First-principles data

formula; space group; functional; result
Na2PbP2O7; P-1, no. 2; DFT (r2SCAN); "average Bader volume per Na atom 8.8 Å3; average Bader volume per Pb atom 21.8 Å3; average Bader volume per P atom 2.9 Å3; average Bader volume per O atom 16.2 Å3"
Cu4ZrS4; I-42m, no. 121; r²SCAN shifted to the HSE06 gap; "refractive index n (λ → ∞) 2.73; clamped-ion dielectric permittivity ε(∞) 7.43; real part of the complex refractive index at 589 nm 2.97; Δn (long-wavelength limit) 0.037; double refraction for 589 nm light 0.042; constringence 8.1"